Calculated properties

* CaMg5Pd [Cmcm]: r2SCAN ΔHf -0.28 eV/atom
* Fe7GaTe8 [C2]: r2SCAN maximum magnetic moment on an individual atom 3.21 Bohr magnetons, net magnetization 0.00 T, E(lowest non-FM order) − E(FM) -127 meV per magnetic atom